Crystal & Case & Method & Remark & Result \\
\hline
Nb in place of one Ir atom 2.3 Å below the Al/Ir-terminated IrAl(110) surface & - & rev-vdW-DF2 & this method missed its lab check on pure metals & Nb-for-Ir substitution energy vs. solid niobium and iridium 1.55 eV; E_seg (vs. equivalent site 4.4 Å deep, negative when this site is preferred) -1.11 eV \\
Ni2Si(100) (δ phase, Ni termination) with Rh on one top-plane Ni site & cell edges b₀ < a₀ < c₀ & rev-vdW-DF2 & this method missed its lab check on pure metals; the clean slab may be magnetic; run without spin, though it may be magnetic & ΔE for host + Rh(s) → host with Rh replacing one Ni + Ni(s, ferromagnetic) -0.11 eV \\
substitutional Zr at a top-layer Si site of the Si-terminated PtSi(011) surface & cell edges b₀ < a₀ < c₀ & RPBE on rescaled rev-vdW-DF2 geometries & the same calculation in rev-vdW-DF2 missed its lab check on pure metals & Zr-for-Si substitution energy vs. solid zirconium and silicon 0.20 eV; E_seg (vs. equivalent site 5.1 Å deep, negative when this site is preferred) -0.09 eV \\
lanthanum in place of an titanium atom in amorphous Ti35Al15N50 & arithmetic mean over sites & DFT (r2SCAN) & not checked against measurements; a learned potential made the glass & E_sub with μ_La and μ_Ti set to the bulk elements 1.30 eV \\
substitutional I at a lattice site 3.4 Å below the ferromagnetic Ni(100) surface & - & BEEF-vdW on rescaled rev-vdW-DF2 geometries & the same calculation in rev-vdW-DF2 missed its lab check on pure metals & E_sub (I from HI(g) − ½ H2(g), Ni to FM bulk Ni) 2.24 eV; E_seg (vs. equivalent site 5.2 Å deep, negative when this site is preferred) 0.01 eV \\
one Ni atom replacing one Sc atom 2.6 Å under the Sc-terminated (010) face of ScSi & axes c < a < b, Ni relaxes off the site & r²SCAN+rVV10 on rescaled rev-vdW-DF2 geometries & the same calculation in rev-vdW-DF2 missed its lab check on pure metals & formation energy of substitutional Ni with respect to elemental solid Sc and ferromagnetic bulk Ni 2.51 eV; E_seg (vs. equivalent site 4.8 Å deep, negative when this site is preferred) -0.06 eV \\
single Rh-for-Si substitution 4.6 Å deep in the Si/Ti-terminated C54-TiSi2(131) slab & lattice constants ordered a < b < c & RPBE on rescaled rev-vdW-DF2 geometries & the same calculation in rev-vdW-DF2 missed its lab check on pure metals & Rh-for-Si substitution energy vs. solid rhodium and silicon 0.89 eV \\
one Nb solute atom at a top-plane substitutional site of the Rh(211) stepped surface & - & r²SCAN+rVV10 on rescaled rev-vdW-DF2 geometries & the same calculation in rev-vdW-DF2 missed its lab check on pure metals; the slab may have a lower magnetic state & Nb-for-Rh substitution energy vs. solid niobium and rhodium -1.50 eV; E_seg (vs. equivalent site 4.5 Å deep, negative when this site is preferred) 0.25 eV \\
lithium in place of an molybdenum atom in amorphous Mo2C & arithmetic mean over sites & RPBE on r²SCAN geometries & not checked against measurements; a learned potential made the glass & E_sub with μ_Li and μ_Mo set to the bulk elements 0.47 eV \\
substitutional S on the Ta site 0.9 Å below the N-terminated ε-TaN(10-11) surface & S shifts off the site during geometry optimization & BEEF-vdW on rescaled rev-vdW-DF2 geometries & the same calculation in rev-vdW-DF2 missed its lab check on pure metals; metastable, as the impurity lies over 1 eV lower away from the site & E_sub (S from H2S(g) − H2(g), Ta to Ta(s)) 2.01 eV; E_seg (vs. equivalent site 3.3 Å deep, negative when this site is preferred) -3.12 eV \\
S substituting for one Si atom at a depth of 4.5 Å in Mo/Si-terminated tetragonal MoSi2(110) & - & BEEF-vdW on rescaled rev-vdW-DF2 geometries & the same calculation in rev-vdW-DF2 missed its lab check on pure metals & E_sub (S from H2S(g) − H2(g), Si to Si(s)) 1.39 eV \\
phosphorus in place of an tungsten atom in amorphous Ta40W35Si25 & arithmetic mean over sites & PBEsol on r²SCAN geometries & not checked against measurements; a learned potential made the glass; only 2 sites gave a value & E_sub with μ_P and μ_W set to the bulk elements -0.65 eV \\